DFT results

When an O vacancy whose neighbors include 2 N in place of 2 O, near the interface of a-Al₂O₃ on a-InGa₃Zn₂O₈ (distance from interface 1 into the amorphous Al₂O₃: 0.7 Å) is calculated with HISS (remark: one site in one model; a metastable level in HSE06; the glass itself may hold the carrier; includes a wider rearrangement of the stack; the same calculation in HSE06 missed its lab check), the ε(+2/+1) − E_VBM, a-InGa₃Zn₂O₈ is 2.94 eV.
When Ge on Hf's site in HfSiO4 (I41/amd) (charge -1, spin 1/2, about C2v symmetry, nucleus: Ge with 6 O at 2.07 to 2.20 Å, part of the defect and with the most spin) is calculated with r2SCAN on HSE06 geometries (remark: this charge is never the stable one; the sign means little, as η is near 1), the e²qQ/h of ⁷³Ge is -7.28 MHz.
We ran optB88-vdW//r2SCAN+rVV10 on the reaction C4H10O3P* + H2O → BuPO3H2 + OH* at a full inhibitor layer of butylphosphonic acid (bound by BuPO3H2 → PC4H10O3* + ½ H2; 5.4 per nm²) on clean (111) facet of Cu (slab cell with a surface area of 1.48 nm²) (remark: r2SCAN+rVV10 missed its lab check on layers' densities and losses; includes a rearrangement of the surface; other bonds change too) and found that its activation energy from the adsorbed state is 0.68 eV.
We ran LAK on r2SCAN geometries on a Zn atom (bonded to 4 O; 3.79 Å from the defect) at an O vacancy holding one H (charge +1; as H on metal; the missing O was bonded to 2 Ga and 1 Zn; nearest metals Ga at 1.8 Å, Zn at 1.8 Å, Ga at 2.9 Å, Zn at 3.8 Å and Ga at 3.9 Å) in amorphous InGaZnO₄ (remark: such values missed their lab check; a learned potential made the glass) and found that its C_Q (e²qQ/h) of ⁶⁷Zn is -30.4 MHz.
When one Cs atom on free-standing monolayer 1H-MoS2 with one Mo vacancy is calculated with r2SCAN+rVV10 (remark: this method missed its lab check), the maximum binding energy over all sites, relative to the free atom (positive = bound) is 3.78 eV, the energy at the penetration transition state, referenced to the free atom is 1.96 eV, the adsorption energy at the most stable site relative to bulk Cs, negative if more stable than the bulk is -3.00 eV, the relative energy of the pass-through transition state (zero: Cs atom in its bulk) is 2.74 eV, the energy at the most stable site relative to an adatom on the pristine sheet is -1.60 eV and the saddle-point energy for permeation through the sheet, relative to an adatom on the pristine sheet is 4.14 eV.
When the Σ83 (119)[1-10] symmetric tilt grain boundary in rock-salt TiC is calculated with RPBE (remark: not checked against measurements; a lower structure may exist), the work of separation is 1.77 J m-2.
When gaseous AsH2Cl⁺ (doublet, cation of: chloroarsine) is calculated with ωB97X-D3(BJ), the ω_1 (harmonic, 6 modes in ascending order) is 521 cm^-1, the ω_2 (harmonic, 6 modes in ascending order) is 661 cm^-1, the ω_3 (harmonic, 6 modes in ascending order) is 674 cm^-1, the ω_4 (harmonic, 6 modes in ascending order) is 922 cm^-1, the ω_5 (harmonic, 6 modes in ascending order) is 2291 cm^-1 and the ω_6 (harmonic, 6 modes in ascending order) is 2342 cm^-1.
We ran r2SCAN on HSE06 geometries on substitutional N on the O site neighboring substitutional Cu on the Zn site in zinc monoxide (ZnO) (charge 0, spin 1, about C1 symmetry, nucleus: O with 4 Zn at 1.98 to 1.99 Å, 3.75 Å from the atom with the most spin) (remark: in a test radical the isotropic part was over 25% off the all-electron value) and found that its isotropic part of the ¹⁷O hyperfine tensor is -3.13 MHz and its axial component of the ¹⁷O hyperfine tensor, (A∥ − A_iso)/2 is -2.39 MHz.
When the gas-phase dissociation ZrCl3(NSi2H6)⁺ → ZrCl3⁺ + NSi2H6 is calculated with ωB97M-V//ωB97X-D3(BJ) (remark: not checked against measurements), the D(0 K) is 2.97 eV.
When the gas-phase reaction GaCl(OH)2 → GaCl(OH) + OH is calculated with CCSD(T)//PBE0-D3(BJ) (remark: not checked against measurements), the DH_298 (bond dissociation enthalpy) is 427.9 kJ/mol.
We ran rev-vdW-DF2 with HSE06 band edges on substitutional Mn on the Si site in beta-trisilicon tetranitride (chemical potentials referenced to the elemental phases) (remark: not checked against measurements) and found that its formation energy (E_F = E_g/2) is 3.28 eV and its ground-state defect charge for E_F − E_V = E_g/2 is -1 e.
When the gas-phase ligand exchange Ru(EtCp)(dmpd) + AlH3 → RuH(dmpd) + AlH2(EtCp) (dmpd: 2,4-dimethylpentadienyl) is calculated with transition-state theory with Eckart tunneling on r2SCAN-D4//ωB97X-D3(BJ) (remark: not checked against measurements; in ωB97M-V at 300 °C it's limited by the products' separation, so only an upper bound; one step's saddle wasn't found in DFT), the base-10 logarithm of the limiting high-pressure rate constant k_∞ in cm³ molecule⁻¹ s⁻¹ at 100 °C is -34.3, the base-10 logarithm of the limiting high-pressure rate constant k_∞ in cm³ molecule⁻¹ s⁻¹ at 200 °C is -28.3, the base-10 logarithm of the limiting high-pressure rate constant k_∞ in cm³ molecule⁻¹ s⁻¹ at 300 °C is -24.4 and the base-10 logarithm of the limiting high-pressure rate constant k_∞ in cm³ molecule⁻¹ s⁻¹ at 400 °C is -21.7.